{"compound": "hexagonal InSeF", "space_group": "P6₃mc", "method": "LDA", "remark": "doubtful: the gap is so narrow that the bands may be crossed or inverted", "computed band gap [eV]": 0.1}
{"compound": "cubic NaKSe", "space_group": "F-43m", "method": "HSE", "computed band gap [eV]": 2.9}
{"compound": "trigonal ordered Cs₁.₅Na₀.₅Mo₀.₅W₀.₅O₄", "space_group": "P3m1", "system": "-1% (0001) biaxial strain", "method": "RS-DDH", "computed band gap [eV]": 7.9}
{"compound": "ScAgGaSn", "space_group": "Pmmm", "method": "HSE", "computed band gap [eV]": 0.0}
{"compound": "monoclinic La₃NOS₂", "space_group": "C2/m", "system": "[100], [010] shear strain component = +0.75%", "method": "HSE", "computed band gap [eV]": 2.9}
{"compound": "orthorhombic ordered Rb₀.₅Li₀.₅Br", "space_group": "Immm", "system": "P = 1.5 GPa", "method": "GGA-PBEsol", "computed band gap [eV]": 4.2}
{"compound": "hexagonal SnCdSe₂", "space_group": "P6₃mc", "system": "with the lattice vectors of SnZnSe₂", "method": "vdW-DF2", "computed band gap [eV]": 0.2}
{"compound": "rhombohedral LaCoH₆", "space_group": "R-3m", "method": "BLYP", "computed band gap [eV]": 1.6}